Simulation summary

At the r²SCAN level, WC in P-6m2 (WC-type structure, under a constant hydrostatic tension of 2 GPa, in tension along [2-1-10], other stresses relaxed, stress and strain counted from the hydrostatic state) shows a strain enthalpy at 15% tensile strain of 326.5 meV atom⁻¹, a strain enthalpy at 17.5% tensile strain of 419.2 meV atom⁻¹, a strain enthalpy at 20% tensile strain of 516.3 meV atom⁻¹, a strain enthalpy at 22.5% tensile strain of 615.9 meV atom⁻¹, a strain enthalpy at 25% tensile strain of 715.6 meV atom⁻¹ and a strain enthalpy at 27.5% tensile strain of 813.7 meV atom⁻¹.